formula & case & functional & remark & core-level Hf 4f7/2 binding-energy shift (relative to the substrate's own line) [eV] \\
\hline
hydroxylated ($\bar{1}$11) surface of monoclinic HfO$_2$ with 2.3 terminal and 2.3 bridging OH groups per nm² & Hf atom (in Br2HHfO; bonded to O and 2 Br, and to 3 O of the surface) of the adsorbed product of the step O-HfBr3* + H2O → O-HfBr2(OH)* + HBr (earlier: HfBr4 binds at O-H and loses Br as HBr), adsorbed at a surface density of 0.76 × 10¹⁴ per cm² & HSE06 ΔSCF on r2SCAN+rVV10 geometries & its lab check passed, but had no case like this; the product may have lower forms; less sure for a transition metal in a compound & 0.42 \\